We ran PBEsol ΔSCF on r2SCAN+rVV10 geometries on an F atom (bonded to Ti; accepting an H bond from O; one of 4 alike) of intact adsorbed TiF4 on α-quartz SiO2(0001) with 9.7 geminal silanols per nm² (coverage 0.70 per nm²) (remark: its lab check passed, but had no case like this) and found that its core-level F 1s binding energy (from the vacuum level of the adsorbate-free surface, calibrated to one measured line) is 690.22 eV.
When a pair made of Ta on the Hf site and Y on the Hf site in monoclinic HfO2 (charge +1, spin 1/2, about C1 symmetry, nucleus: O with 2 Hf at 2.14 to 2.15 Å and 1 Y at 2.37 Å, with the most spin) is calculated with r2SCAN on HSE06 geometries, the quadrupole coupling eQVzz/h of ¹⁷O is -11.4 MHz and the net spin on the atom (in its Voronoi cell) is 0.648 electrons.